Ta4FeSi (P4/mcc) by DFT (r2SCAN) => modulus of the Fe atomic spin moment with SO coupling 1.56 μB
Sn2MnSc2 (C2/m) by DFT (r2SCAN) => modulus of the Mn atomic spin moment with SO coupling 3.72 μB
CsCeSn2Cl8 (P-1) by r2SCAN+U => modulus of the Ce atomic spin moment with SO coupling 0.98 μB, net spin moment μ_S from a spin-orbit calculation 0.99 μB per formula unit
Ga2MnHf (P4/mmm) by DFT (r2SCAN) => modulus of the Mn atomic spin moment with SO coupling 3.69 μB
Pt3Pd7 (C2/m) by DFT (r2SCAN) => modulus of the Pd atomic spin moment with SO coupling 0.19 μB, modulus of the Pt atomic spin moment with SO coupling 0.21 μB, net spin moment μ_S from a spin-orbit calculation 1.86 μB per formula unit
Np2KCl8 (P-1) by r2SCAN+U => modulus of the Np atomic spin moment with SO coupling 3.19 μB, net spin moment μ_S from a spin-orbit calculation 6.74 μB per formula unit
CrGdPoO6 (P-31c) by DFT (r2SCAN) => modulus of the Gd atomic spin moment with SO coupling 6.84 μB, modulus of the Cr atomic spin moment with SO coupling 2.12 μB
Na3PaPu2Se6 (C2/m) by r2SCAN+rVV10 => modulus of the Pa atomic spin moment with SO coupling 1.01 μB, modulus of the Pu atomic spin moment with SO coupling 4.87 μB, net spin moment μ_S from a spin-orbit calculation 11.61 μB per formula unit